compound; method; aluminum-carbon distance in the activated complex (bond being broken) [angstrom]; modulus of the imaginary harmonic frequency of the transition structure on a rigid slab [cm-1]; net QTAIM charge on the adsorbate in the transition state [e]; zero-point energy contribution to the forward activation barrier [eV]
Al(CH2CHCH2)* → Al* + CH2CHCH2* (Ni2Al3(10-11), Al-terminated); rev-vdW-DF2; 3.66; 40; -1.91; -0.01